Calculated properties

1. amorphous SiO2 surface with 4.1 OH groups per nm², band of the antisymmetric deformation of CH3 bonded to C (mixed with the scissor of CH2 bonded to C and N; antisymmetric deformation of CH3 bonded to N; 6 modes per cell) at the reacting site after the step O-H* + Hf(NEtMe)4 → O-Hf(NEtMe)3* + HNEtMe, 1.5 nm² surface cell: rev-vdW-DF2 (remark: not checked against measurements; one small patch, and a learned potential made the glass; the product may have lower forms) surface-normal component of the infrared intensity per cell 18 km/mol